Ti3Co5Ga2Al (P3m1); DFT (PBE); formation energy: -0.54 eV per atom
ZnF2 (I-42d, tetragonal); r²SCAN+U; formation energy: -2.41 eV per atom [lab value: ZnF2 (P42/mnm): formation enthalpy = -764 kJ/mol (298 K)]
ScIr3B2 (P-62m); r2SCAN meta-GGA; formation energy: -0.69 eV per atom
MnF3 (Cmmm, orthorhombic); r²SCAN+U; formation energy: -2.71 eV per atom [lab value: MnF3 (C2/c): formation enthalpy = -256 kcal/mol (298 K, mass spectrometry and calorimetry)]
NaCuZnTe2 (R3m); r2SCAN meta-GGA; formation energy: -0.52 eV per atom
V3GaH2 (Ama2); r2SCAN meta-GGA; formation energy: -0.30 eV per atom
AgTaS2 (P63mc, hexagonal); r²SCAN+rVV10; formation energy: -0.87 eV per atom
tetragonal BaNi2As2 (I4/mmm, tetragonal); DFT (PBEsol); formation energy: -0.70 eV per atom
AgZn2InTe4 (I-42m); r2SCAN meta-GGA; formation energy: -0.46 eV per atom
La(CN2)F (Cmcm, orthorhombic); r2SCAN meta-GGA; formation energy: -1.90 eV per atom
anti-CdI2-type Ag2F; HSE06 hybrid DFT; formation energy: -0.74 eV per atom [lab value: formation enthalpy = -211 kJ/mol (298.15 K)]
Ag3GeS3 (R-3, rhombohedral); DFT (PBE); formation energy: -0.13 eV per atom
RbNaMn2N2 (P4/nmm, tetragonal); r2SCAN meta-GGA; formation energy: -0.31 eV per atom
Mn2FeAs (Cmcm, orthorhombic); r2SCAN meta-GGA; formation energy: -0.23 eV per atom
Ba8Mn13Pd3O40 (P-1); r²SCAN+U; formation energy: -2.08 eV per atom
Pt2SBr2 (I-4m2); HSE06+D3; formation energy: 0.16 eV per atom
Mn2SiO5 (C2/c); r²SCAN+U; formation energy: -2.36 eV per atom
MgTiNb2S6 (Cm, monoclinic); r2SCAN meta-GGA; formation energy: -1.43 eV per atom
Cr2SnO6 (P42/mnm, tetragonal); DFT (PBE); formation energy: -1.74 eV per atom
YFe2Co3 (R3m); r2SCAN meta-GGA; formation energy: -0.02 eV per atom
Cu(OH)F (P21/c, monoclinic); r²SCAN+rVV10; formation energy: -1.33 eV per atom
PrMg2PdSn (I4/mmm, tetragonal); DFT (PBEsol); formation energy: -0.66 eV per atom
LuAuO2 (P63/mmc, hexagonal); r²SCANh; formation energy: -2.43 eV per atom
SrMn2Sb2 (P-3m1, trigonal); r2SCAN meta-GGA; formation energy: -0.68 eV per atom
MnFe4SiB2 (I4/mcm, tetragonal); r2SCAN meta-GGA; formation energy: -0.28 eV per atom
RbAgMnO3 (P21/m, monoclinic); r²SCAN+U; formation energy: -1.44 eV per atom
Cs3NiO4 (P21/m, monoclinic); r²SCAN+rVV10; formation energy: -1.24 eV per atom
CaHfF6 (Cmcm, orthorhombic); r2SCAN meta-GGA; formation energy: -4.10 eV per atom
KB2O3F (P-3, trigonal); r2SCAN meta-GGA; formation energy: -2.71 eV per atom
NiV2O6 (P-1, triclinic); r²SCAN+U; formation energy: -2.11 eV per atom
CaIn2Te4 (I422, tetragonal); r2SCAN meta-GGA; formation energy: -0.80 eV per atom
Mn2B (I4/mcm, tetragonal), spin polarisation off; DFT (PBE); formation energy: -0.38 eV per atom [lab value: Mn2B (tetragonal, I4/mcm): formation enthalpy = -91.6 kJ/mol (298 K)]